Computed values

When monoclinic MnNb2S6 [C2/m] is calculated with DFT-HSE06 (remark: not the ground state), the net moment is 0.33 μB/atom.
When a Zn_Al center in cubic Mn2CoAl [F-43m] (25% Zn) is calculated with r²SCAN+rVV10 (remark: doubtful: the run may have ended in a false, metastable or unconverged electronic or spin state), the net spin moment of the cell is 31 μB and the largest spin moment on one atom is 3.594 μB.